First-principles data

Task: estimate the GGA-PBEsol result for an O_N center in Fe7InN2 (Fm-3m, No. 225) (sublattice concentration 1/8).
Answer: DOS near EF (about ±0.4 eV) 1.107 states/eV per atom, spin polarisation of the electronic states near the Fermi level -40.05 %, net spin magnetic moment per cell 57.24 μ_B and maximum local spin moment 2.993 μ_B

Task: estimate the rev-vdW-DF2 result for a neutral Zr-on-Sn antisite in Zr6RhSn (Pm-3) (32-atom cell).
Answer: DOS near EF (about ±0.4 eV) 1.178 states/eV per atom

Q: What does r²SCAN give for Ir5GaAl4 (P4/mmm)?
A: The DOS near EF (about ±0.4 eV) is 0.356 states/eV per atom.

Q: What does HSE12s give for a Mo_Ta center in θ-TaN (sublattice concentration 1/18)?
A: The DOS near EF (about ±0.4 eV) is 0.068 states/eV per atom.

Q: What does r²SCAN give for Co substituting for Fe in FeIr2 (P-3m1) (1 in 9)?
A: The DOS near EF (about ±0.4 eV) is 0.918 states/eV per atom, the spin polarisation of the electronic states near the Fermi level is -4.21 %, the net spin magnetic moment per cell is 26.2 μ_B and the maximum local spin moment is 3.090 μ_B.

Task: estimate the N12 result for a neutral Zn_Ir center in ZrIr2Zn (Fm-3m, No. 225) (32-atom host supercell).
Answer: DOS near EF (about ±0.4 eV) 0.275 states/eV per atom

Q: What does HSE give for a Sn_Al center (site 3 of 6) in RuCu3Al6 (P3m1, No. 156) (sublattice concentration 1/24)?
A: The DOS near EF (about ±0.4 eV) is 0.168 states/eV per atom.

Task: estimate the HSE result for a Mg_Sn center in RuSn2 (I4/mcm, No. 140) (sublattice concentration 1/16).
Answer: DOS near EF (about ±0.4 eV) 0.468 states/eV per atom

Task: estimate the r2SCAN+SOC result for a Se_N center in Ti2InN MAX phase (sublattice concentration 1/8).
Answer: DOS near EF (about ±0.4 eV) 0.549 states/eV per atom

Task: estimate the r2SCAN+rVV10 result for a Nb_Ti center in Ti2Rh (I4/mmm, No. 139) (dopant: Nb, 10%).
Answer: DOS near EF (about ±0.4 eV) 0.553 states/eV per atom

Q: What does r²SCAN give for Si substituting for As in Ca5As3 (P63/mcm) (16.7% Si)?
A: The DOS near EF (about ±0.4 eV) is 0.226 states/eV per atom.

Task: estimate the GGA-PBEsol result for a Hf_Zr center in ZrNiAl (P-62m, No. 189) (sublattice concentration 1/9).
Answer: DOS near EF (about ±0.4 eV) 0.567 states/eV per atom

Task: estimate the r²SCAN result for Rh5Ge3 (Pbam, No. 55).
Answer: DOS near EF (about ±0.4 eV) 0.505 states/eV per atom

Task: estimate the HSE result for a neutral Rh_Pt center in YRhPt (Imma, No. 74) (36-atom host supercell).
Answer: DOS near EF (about ±0.4 eV) 0.603 states/eV per atom

Q: What does LDA give for an I_Te center (site 2 of 4) in ordered Hf0.5Ti0.5Te2 (P-3m1, No. 164) (sublattice concentration 1/24)?
A: The DOS near EF (about ±0.4 eV) is 0.489 states/eV per atom.

Task: estimate the r²SCAN result for Ca2BiS (R-3m, No. 166).
Answer: DOS near EF (about ±0.4 eV) 0.277 states/eV per atom

Task: estimate the TM result for a neutral V_Pd center (8-fold site) in MgPd7Te2 (I4/mmm, No. 139) (30-atom host supercell).
Answer: DOS near EF (about ±0.4 eV) 0.497 states/eV per atom

Q: What does GGA-PBEsol give for a neutral V_Co center (8-fold site) in Ti2Co4Al3 (P-3m1, No. 164) (36-atom host supercell)?
A: The DOS near EF (about ±0.4 eV) is 0.698 states/eV per atom, the spin polarisation of the electronic states near the Fermi level is 1.81 %, the net spin magnetic moment per cell is 0.509 μ_B and the maximum local spin moment is 0.111 μ_B.

Task: estimate the HISS result for a neutral V_Si center (site 5 of 7) in ordered Si3.5Ge1.5C2 (P1, No. 1) (28-atom host supercell).
Answer: DOS near EF (about ±0.4 eV) 0.108 states/eV per atom

Task: estimate the HSE result for TaNb2MoW12 (Fmmm, No. 69).
Answer: DOS near EF (about ±0.4 eV) 0.330 states/eV per atom

Task: estimate the r²SCAN result for a neutral H_i center in Mg2RhIn3 (Pmma, No. 51) (24-atom host supercell).
Answer: DOS near EF (about ±0.4 eV) 0.279 states/eV per atom

Task: estimate the HSE result for a neutral Sc_Rh center (site 2 of 2) in Sc4FeRh3 (I4/mmm, No. 139) (32-atom host supercell) (remark: doubtful: the average over energy may be far from the value at the Fermi level itself, and can even change the other way).
Answer: DOS near EF (about ±0.4 eV) 0.306 states/eV per atom

Task: estimate the r²SCAN result for SmRuGe (P4/nmm, No. 129).
Answer: DOS near EF (about ±0.4 eV) 1.340 states/eV per atom, spin polarisation of the electronic states near the Fermi level 72.91 % and maximum local spin moment 5.389 μ_B

Task: estimate the LDA result for Pb substituting for Sn in D019 Ti3Sn (P63/mmc) (1 in 6).
Answer: DOS near EF (about ±0.4 eV) 1.284 states/eV per atom

Task: estimate the vdW-DF3-opt1 result for a Mo_Nb center in HfNb2C3 (P-3m1, No. 164) (sublattice concentration 1/8).
Answer: DOS near EF (about ±0.4 eV) 0.307 states/eV per atom

Task: estimate the HSE result for ScPd5Te (P4/mmm).
Answer: DOS near EF (about ±0.4 eV) 0.247 states/eV per atom

Q: What does HISS give for a neutral In_i center in InCoSb (F-43m, No. 216) (24-atom host supercell)?
A: The DOS near EF (about ±0.4 eV) is 0.267 states/eV per atom.

Q: What does v2-sregTM give for Zr3Fe2Rh (P4/mmm, No. 123)?
A: The DOS near EF (about ±0.4 eV) is 0.658 states/eV per atom, the spin polarisation of the electronic states near the Fermi level is 28.84 % and the maximum local spin moment is 1.076 μ_B.

Task: estimate the HISS result for a Ge_Ga center (12-fold site) in ZrIrGa5 (P4/mmm, No. 123) (sublattice concentration 1/20).
Answer: DOS near EF (about ±0.4 eV) 0.294 states/eV per atom

Task: estimate the OFR2 result for a Sn_Au center in purple gold (AuAl2) (dopant: Sn, 5%).
Answer: DOS near EF (about ±0.4 eV) 0.284 states/eV per atom

Q: What does HSE give for a neutral N_i center in IrCu2Al3 (P4/mmm, No. 123) (24-atom host supercell)?
A: The DOS near EF (about ±0.4 eV) is 0.213 states/eV per atom.

Q: What does GGA-PBEsol give for Cu3In (C2/m)?
A: The DOS near EF (about ±0.4 eV) is 0.283 states/eV per atom.